Computed values

crystal & space group & case & method & result \\
\hline
Ti$_{5}$Si$_{3}$ & P6$_{3}$/mcm & vacancy-mediated Cr diffusion, substitutional on the Ti site, paired with V_Ti & RPBE on r²SCAN geometries & Cr magnetic moment at the saddle point 2.76 μB \\
Ti$_{2}$N & P4$_{2}$/mnm & vacancy-mediated Cr diffusion, substitutional on the Ti site, paired with V_Ti & RPBE on r²SCAN geometries & Cr magnetic moment at the saddle point 1.41 μB \\
MoN & Pnma & Cr substitutional on Mo & RPBE on r²SCAN geometries & magnetic moment on the Cr atom 1.48 μB \\
W$_{2}$C & P$\bar{3}$1m & Cr interstitial migration & RPBE on r²SCAN geometries & Cr magnetic moment at the saddle point 0 μB \\